First-principles data

formula; symmetry; case; theory; remark; result
ordered In0.625Ga0.375Te; I4/mmm, No. 139; neutral indium monovacancy (site 1 of 2), 32 atoms per supercell; HSE06 hybrid DFT; -; density of states within about 0.4 eV of the Fermi level 0.337 states/eV per atom
La2Pt4Ga3Si (lanthanum platinum gallium silicide); C222, No. 21; mercury substituting for gallium (5-fold site), 1 out of 9; optPBE-vdW; -; density of states within about 0.4 eV of the Fermi level 0.511 states/eV per atom
Ni3Pt5Si4; I-42m; -; HSEsol; -; "density of states within about 0.4 eV of the Fermi level 0.253 states/eV per atom; energy of mixing from Pt2Si and Ni2Si in the I4/mmm structure -22.59 meV/atom"
Mg4Ir2GeSi; P-6m2; Ga substituting for Ge, 1 in 4; GGA-PBEsol; -; density of states within about 0.4 eV of the Fermi level 0.324 states/eV per atom
Pt-In compound PtIn2; Fm-3m, No. 225; -; rSCAN; -; density of states within about 0.4 eV of the Fermi level 0.366 states/eV per atom
MnNi5P; P4/mmm; neutral Mn vacancy, 28-atom cell; r2SCAN meta-GGA; -; "density of states within about 0.4 eV of the Fermi level 0.746 states/eV per atom; spin polarisation near the Fermi level -11.63 %; net spin moment of the cell 14.92 μB; largest spin moment on one atom 3.839 μB"
Chevrel-phase BiMo6Se8; -; tungsten substituting for molybdenum, 1 out of 12; HSE06 hybrid DFT; doubtful: the cells may differ in a second way, such as a distortion that only some of them made, so their differences needn't come from the stated change; density of states within about 0.4 eV of the Fermi level 0.259 states/eV per atom
ordered Hf1.5Zr0.5CN; R3m, No. 160; -; BLYP; -; density of states within about 0.4 eV of the Fermi level 0.235 states/eV per atom
Nb-Mo-Cr compound NbMoCr4; F-43m, No. 216; -; TPSS; -; density of states within about 0.4 eV of the Fermi level 1.276 states/eV per atom
Mg8In3; C2/m; -; TM; -; density of states within about 0.4 eV of the Fermi level 0.412 states/eV per atom
η-Fe5Si3; -; iridium substituting for iron (8-fold site), 1 out of 20; DFT-LDA; -; "density of states within about 0.4 eV of the Fermi level 0.951 states/eV per atom; spin polarisation near the Fermi level -36.27 %; net spin moment of the cell 28.2 μB; largest spin moment on one atom 1.751 μB"
La-Pd-Cd compound LaPdCd; P31m, No. 157; -; GGA-PBEsol; -; density of states within about 0.4 eV of the Fermi level 0.696 states/eV per atom
Y-Ni-Zn compound YNi3Zn2; Cmmm, No. 65; neutral interstitial oxygen, 36 atoms per supercell; SCAN+rVV10; -; density of states within about 0.4 eV of the Fermi level 0.586 states/eV per atom
B2 InRh; -; tin substituting for indium, 1 out of 16; HSE06 hybrid DFT; -; density of states within about 0.4 eV of the Fermi level 0.446 states/eV per atom
Si8CGe7; Cm, No. 8; neutral interstitial oxygen, 32 atoms per supercell; GGA-PBEsol; -; density of states within about 0.4 eV of the Fermi level 0.112 states/eV per atom
Sc-Ti-Ni compound ScTiNi2; P4/mmm, No. 123; -; GGA-PBEsol; -; density of states within about 0.4 eV of the Fermi level 0.983 states/eV per atom
Cr-Mn-Ga compound Cr3MnGa2; P4mm, No. 99; tin substituting for gallium (next to 6 Cr, 4 Ga and 4 Mn), 1 out of 8; HSE06 hybrid DFT; -; density of states within about 0.4 eV of the Fermi level 0.490 states/eV per atom
La-Au-Zn compound LaAu9Zn3; P-1, No. 2; neutral zinc monovacancy (6-fold site), 26 atoms per supercell; WC; -; density of states within about 0.4 eV of the Fermi level 0.331 states/eV per atom
Zn3Al2Sn3N8 (zinc aluminum tin nitride); Pm, No. 6; lead substituting for tin (site 1 of 3), 1 out of 6; DFT-LDA; -; density of states within about 0.4 eV of the Fermi level 0.145 states/eV per atom
ordered Zr0.5Ti0.5As; P6_3mc, No. 186; -; r2SCAN meta-GGA; -; density of states within about 0.4 eV of the Fermi level 0.442 states/eV per atom
hexagonal WN; P-6m2, No. 187; aluminum substituting for tungsten, 1 out of 18; GGA-PBEsol; -; density of states within about 0.4 eV of the Fermi level 0.476 states/eV per atom
Ag3AsO4; P-43n, No. 218; copper substituting for arsenic, 1 out of 4; GGA-PBEsol; -; "density of states within about 0.4 eV of the Fermi level 0.499 states/eV per atom; spin polarisation near the Fermi level -25.68 %; net spin moment of the cell 3.932 μB; largest spin moment on one atom 0.758 μB"
V6MnRu; Amm2; neutral V-on-Ru antisite, 32-atom cell; HSE06 hybrid DFT; -; density of states within about 0.4 eV of the Fermi level 0.780 states/eV per atom
Y6SiS5; C2/m, No. 12; indium substituting for yttrium (site 1 of 2), 1 out of 18; WC; -; density of states within about 0.4 eV of the Fermi level 0.348 states/eV per atom
CrSi4P4; P1, No. 1; neutral silicon self-interstitial, 36 atoms per supercell; r2SCAN meta-GGA; -; "density of states within about 0.4 eV of the Fermi level 0.151 states/eV per atom; spin polarisation near the Fermi level -68.16 %; net spin moment of the cell 6 μB; largest spin moment on one atom 2.487 μB"
La3Co2Ge4 (lanthanum cobalt germanide); C2/m, No. 12; arsenic substituting for germanium (3-fold site), 1 out of 12; HISS; -; density of states within about 0.4 eV of the Fermi level 0.311 states/eV per atom
LaRuIn; P31m; neutral Ru vacancy (next to 3 In and 6 La), 27-atom cell; HSE12s; -; density of states within about 0.4 eV of the Fermi level 0.637 states/eV per atom
fluorite-type Sn2Pt; -; lutetium substituting for tin, 1 out of 16; rev-vdW-DF2; -; density of states within about 0.4 eV of the Fermi level 0.392 states/eV per atom
Hf-Ni-Al compound Hf2NiAl3; R-3m, No. 166; niobium substituting for hafnium, 1 out of 8; GGA-PBEsol; -; density of states within about 0.4 eV of the Fermi level 0.795 states/eV per atom
GaCr2C MAX phase; P6_3/mmc, No. 194; lead substituting for gallium, 1 out of 8; HISS; -; "density of states within about 0.4 eV of the Fermi level 0.211 states/eV per atom; spin polarisation near the Fermi level 46.23 %; net spin moment of the cell 46.83 μB; largest spin moment on one atom 3.039 μB"
Zr2VS4Te2; Cm; -; r2SCAN meta-GGA; -; "density of states within about 0.4 eV of the Fermi level 0.358 states/eV per atom; spin polarisation near the Fermi level 60.23 %; largest spin moment on one atom 1.509 μB"
A15 PdTi3; -; vanadium substituting for titanium, 1 out of 24; r2SCAN meta-GGA; -; density of states within about 0.4 eV of the Fermi level 1.202 states/eV per atom